DFT results

Within PBE, Zr3Si3N8 [R3] is found to have a volume of 12 Å³ per atom.
Within PBEsol, Ga3AlB2N6 [Cm] is found to have a hole mass (harmonic mean over directions) of 0.665 m_e.
Within PET-OMAD-S+D3(BJ) (machine-learned potential), WMoS3Se [P3m1] (-1.6% biaxial strain in the (0001) plane) is found to have an energy relative to the unstrained cell of 8.117 meV/atom and a mean in-plane stress, positive in tension of -4.965 GPa.
Within SevenNet-0 (machine-learned potential), Tl2SnGeCl6 [Pm] is found to have a lowest optical phonon at the zone centre (negative if imaginary) of 14.01 cm⁻¹.